Calculated properties

crystal	case	method	remark	result
H-terminated Ge(100)-(2×1) (one H per dimer atom)	band of the skeletal bend at Mo bonded to Cl, Ge and two O (one mode per cell) at the reacting site after the step Ge-H* + MoO2Cl2 → Ge-MoO2Cl* + HCl, 1.3 nm² surface cell	rev-vdW-DF2	not checked against measurements; the product may have lower forms	infrared intensity (per cell, field normal to the surface) 0.0 km/mol
AlN(10$\bar{1}$0) with all Al on-top sites singly occupied by NH$_2$ and all N on-top sites by H	band of the antisymmetric deformation of CH3 bonded to N (mixed with the antisymmetric deformation of CH3 bonded to C; scissor of CH2 bonded to C and N; 7 modes per cell) at the reacting site after the step N-H* + Hf(NEtMe)4 → N-Hf(NEtMe)3* + HNEtMe, 0.9 nm² surface cell	DFT (PBEsol)	not checked against measurements; the product may have lower forms; rough, from few k-points	infrared intensity (per cell, summed over both in-plane directions) 41 km/mol